Computed values

trigonal WTiSeTe3 in P3m1, external pressure of 1 GPa; rev-vdW-DF2; lattice constant a: 3.557 Å; lattice constant c: 13.29 Å; density: 7.909 g/cm³; mean distance to the nearest neighbour: 2.680 Å; shortest distance from Te to its first shell of neighbours: 2.735 Å; longest distance from Te to its first shell of neighbours: 2.787 Å
monoclinic Ag5Ti2F13 in C2/m, biaxially strained by +1% in the (001) plane; DFT-PBE (remark: doubtful); hole mass (harmonic mean over directions): 4.800 m_e
hexagonal CuZn2O3 in P63mc; SevenNet-0 (machine-learned potential); shear modulus (Hill average): 28.29 GPa; Young's modulus (Hill average): 78.99 GPa; energy relative to the P3m1 order with 33% unlike pairs: 0.675 meV/atom
tetragonal ordered Cd0.5Zn0.5C2N2S2 in I-4, biaxially strained by -1.2% in the (001) plane; DFT-PBEsol; strain normal to the (001) plane: 2.260 %